First-principles data

With PET-OMat-S (machine-learned potential), we obtain for ordered Ge0.875Si0.125 in R3m, No. 160 a heat of formation of 0.01 eV/atom.
With PBEsol+DMFT, we obtain for CoCu2Ag2 in P3m1, No. 156 (at 16 GPa) a max. long-lived d moment (PM state) of 1.342 μB, a maximum instantaneous local moment of a d shell of 1.699 μB and a mass enhancement m*/m of 4.466.
With DFT-LDA, we obtain for AgBi3O6 in P2/m, No. 10 a lowest Γ-point phonon frequency excluding acoustic modes (imaginary reported as negative) of 65.22 1/cm.
Calculations on ordered Cs0.5Rb1.5S in P-4m2, No. 115 with SevenNet-l3i5+D3(BJ) (machine-learned potential) yield a heat of formation of -1.12 eV/atom.
With PBEsol+DMFT, we obtain for Ag2Ni2AsP in P4mm, No. 99 (on the lattice of Rh2Ni2AsP) a max. long-lived d moment (PM state) of 0.064 μB, a maximum instantaneous local moment of a d shell of 0.970 μB and a mass enhancement m*/m of 1.142.
Calculations on MgZn4HgSe4Te2 in Cm, No. 8 with SevenNet-l3i5 (machine-learned potential) yield an aggregate shear-wave velocity V_S of 1.794 km s⁻¹ and a Θ_D (elastic) of 198.9 K.
With r2SCAN-L, we obtain for HfGe in Fm-3m, No. 225 an average volume per atom of 19.9 A^3/atom.
With GGA-PBEsol, we obtain for Ta3V2W in Cmmm, No. 65 a lowest Γ-point phonon frequency excluding acoustic modes (imaginary reported as negative) of 106.7 1/cm.
Calculations on MnNi2SnN in P4/mmm with r²SCAN yield an average volume per atom of 12.0 A^3/atom.
Calculations on Ag3Al5 in Cmm2 with DFT-LDA (remark: doubtful: it includes the strain energy of another functional's geometry) yield a heat of formation of -0.05 eV/atom.
With GGA-PBEsol, we obtain for Mg3TiRh4 in P4/mmm, No. 123 a heat of formation of -0.61 eV/atom.
Calculations on Pb3CdTe4 in Cmmm with GFN1-xTB (tight binding) (remark: without LO-TO splitting) yield a highest phonon wavenumber at q = 0 (without LO–TO splitting) of 156 1/cm.
With HSE, we obtain for In2GaAlN4 in P3m1, No. 156 a calculated bandgap energy of 1.52 eV.
Calculations on Pb3Se4 in Pbam, No. 55 with GGA-PBEsol yield a heat of formation of -0.32 eV/atom.
Calculations on TiMoS3Se in P3m1 (+1.5% uniaxial strain along [11-20]) with BEEF-vdW yield an average volume per atom of 20.9 A^3/atom.
With GGA-PBEsol, we obtain for InAlPAs in P-4m2, No. 115 a G_H of 34.98 GPa, an E_Hill of 89.90 GPa, a C11 of 124.7 GPa, a C12 of 31.76 GPa and a C13 of 54.18 GPa.